| compound | case | theory | remark | result |
|---|---|---|---|---|
| a-GaZnO (Ga:Zn = 1:5) | O atom (bonded to 1 Ga and 3 Zn at 1.86 to 2.23 Å), defect-free, melt-quenched sample 2 | LAK on r2SCAN geometries | such values missed their lab check; a learned potential made the glass | ¹⁷O NMR quadrupolar coupling parameter C_Q -1.30 MHz |
| a-InGaZnO$_{4}$ (cooling rate 3 K/ps) | O atom (bonded to 2 In and 1 Zn; 3.65 Å from the defect) at an O vacancy holding one H (charge +1; as H on metal; the missing O was bonded to 2 In and 1 Zn; nearest metals Zn at 2.1 Å, In at 2.1 Å, In at 2.1 Å, Ga at 3.0 Å and Zn at 3.5 Å) | HSE06 on r2SCAN geometries | such values missed their lab check; a learned potential made the glass; the sign means little, as η is near 1 | ¹⁷O NMR quadrupolar coupling parameter C_Q -5.26 MHz |
| amorphous In-Ga oxide (In:Ga = 1:2) | O atom (bonded to 3 Ga at 1.84 to 2.03 Å), defect-free, quenched sample 1 | HSE06 on r2SCAN geometries | such values missed their lab check; a learned potential made the glass | ¹⁷O NMR quadrupolar coupling parameter C_Q 6.29 MHz |
| non-crystalline In–Ga–Zn oxide with [In]:[Ga]:[Zn] = 1:3:2 | O atom (bonded to 1 In and 2 Ga; 2.75 Å from the defect) at an O vacancy (charge +2; the missing O was bonded to 1 In and 3 Ga; nearest metals Ga at 2.2 Å, In at 2.3 Å, Ga at 2.5 Å, Ga at 2.6 Å and Ga at 3.0 Å) | HSE06 on r2SCAN geometries | such values missed their lab check; a learned potential made the glass | ¹⁷O NMR quadrupolar coupling parameter C_Q 5.24 MHz |
| amorphous Ga-Zn oxide (Ga:Zn = 1:1) | O atom (bonded to 4 Zn; 3.24 Å from the defect) at an O vacancy holding two H (charge 0; as two H on metals; the missing O was bonded to 2 Ga and 1 Zn; nearest metals Ga at 1.8 Å, Zn at 1.9 Å, Ga at 2.2 Å, Zn at 3.2 Å and Ga at 3.2 Å) | r2SCAN | such values missed their lab check; a learned potential made the glass | ¹⁷O NMR quadrupolar coupling parameter C_Q 3.02 MHz; electric-field-gradient (EFG) asymmetry η 0.28 |
| non-crystalline In–Ga–Zn oxide with [In]:[Ga]:[Zn] = 1:3:6 | O atom (bonded to 1 Ga and 2 Zn at 1.79 to 1.95 Å), defect-free, melt-quenched sample 1 | r2SCAN with semicore states | such values missed their lab check; a learned potential made the glass | ¹⁷O NMR quadrupolar coupling parameter C_Q 5.35 MHz |
| non-crystalline In–Ga–Zn oxide with [In]:[Ga]:[Zn] = 2:1:2 | O atom (bonded to 2 In, 1 Ga and 1 Zn; 3.31 Å from the defect) at an O vacancy (charge 0; the missing O was bonded to 1 In and 2 Ga; nearest metals Ga at 1.6 Å, Ga at 1.6 Å, In at 2.7 Å, Ga at 3.2 Å and Zn at 3.3 Å) | LAK on r2SCAN geometries | such values missed their lab check; a learned potential made the glass | ¹⁷O NMR quadrupolar coupling parameter C_Q -2.74 MHz |
| a-InGaO (In:Ga = 1:1) | O atom (bonded to 2 In and 1 Ga; 3.47 Å from the defect) at interstitial H (charge -1; as H on metal; nearest metals Ga at 1.5 Å, In at 1.9 Å, In at 3.1 Å, Ga at 3.2 Å and Ga at 3.2 Å) | HSE06 on r2SCAN geometries | such values missed their lab check; a learned potential made the glass; usually not the lowest form at this charge | ¹⁷O NMR quadrupolar coupling parameter C_Q -5.05 MHz |